DFT results

compound  case  theory  remark  harmonic vibrational frequency [cm⁻¹]
amorphous SiO2 with 4.1 OH/nm²  gain peak (mostly the Si-H stretch of SiH bonded to Cl and two O) in the infrared difference spectrum (after less before, reacting groups only, field normal to the surface, 20 cm-1 line width) of the step O-SiHCl2* + H2O → O-SiHCl(OH)* + HCl (earlier: SiHCl3 binds at O-H and loses Cl as HCl), 1.5 nm² cell  r2SCAN+rVV10  such values missed their lab check in r2SCAN+rVV10; one small patch, and a learned potential made the glass; the product may have lower forms  2314